First-principles data

Within vdW-DF-C09, the (001) surface plane of B27 TiSi (slab thickness = 7.5 Å) is found to have a density of states within about 0.2 eV of the Fermi energy of 1.054 states/eV per atom.

The (010) surface of CoNiRu in Imm2 (8.8 Å film) was studied in RPBE, where its density of states within about 0.2 eV of the Fermi energy equals 1.661 states/eV per atom.

Within GGA-PBE, the (110) surface plane of tetragonal ordered Ge0.5Si0.5O2 in I41md, #109 (slab thickness = 8.6 Å) is found to have an IP of 8.43 eV.

A neutral Al vacancy (site 3 of 5) in monoclinic ordered AlP0.2As0.8 in Cm, #8 (30-atom supercell) was studied in DFT-LDA, where its calculated largest energy gap near the Fermi level equals 0.756 eV and its calculated HOMO-LUMO energy gap ΔE_HL equals 0.000 eV.

The (010) surface plane of orthorhombic ordered Ge0.125Si0.875 in Cmm2, #35 (H-capped slab of thickness 4.7 Å) was studied in HSE06@PBE, where its IP equals 5.41 eV.

Y incorporated on the Ca sublattice (site 2 of 2) in orthorhombic ordered Ba0.5Sr0.5CaSn in Pmn21, #31 (1 out of 8) was studied in GGA-PBE (remark: doubtful), where its net μ_spin per cell equals 0.000 μ_B and its largest local spin magnetic moment μ_spin equals 0.000 μ_B.

A neutral Ga-on-Sc antisite in ScGa3O6 in R3 (40-atom cell, from the pure elements) was studied in PET-OMat-S (machine-learned potential), where its formation energy E_f equals 4.17 eV.

Sb substituting for S (site 2 of 2) in SnPtS2Se2 in P3m1 (1 in 8) was studied in PBE+D3(BJ) (remark: doubtful), where its net μ_spin per cell equals 0.415 μ_B and its largest local spin magnetic moment μ_spin equals 0.026 μ_B.